First-principles data

When a neutral platinum-on-iridium antisite defect in cubic IrPt₇ (space group Fm-3m) (32-atom cell) is calculated with HSE06 hybrid DFT, the DOS within ~0.4 eV of E_F is 1.183 states/eV per atom.

When cubic BaCaY₄O₈ (space group F-43m) is calculated with r2SCAN meta-GGA, the directionally averaged hole effective mass (harmonic mean) is 1.810 m₀, the shear modulus (VRH average) is 39.70 GPa, the Hill-averaged Young's modulus is 106.8 GPa, the energy relative to the composition-weighted average of BaY₂O₄ and CaY₂O₄ in their Fd-3m forms is 10.83 meV per atom, the Poisson's ratio (Hill) is 0.345 and the speed of sound (longitudinal, polycrystalline) is 5.986 km/s.

When a tetragonal NdCo₂As₂(101) slab (space group I4/mmm) (7.4 Å film) is calculated with DFT (PBEsol), the E_surf is 1.4 J/m^2.

We ran DFT (PBEsol) on a hexagonal Zr₃RhPd₂Al₃(10-10) slab (space group P-62m) (12.4 Å film) and found that its E_surf is 2.1 J/m^2.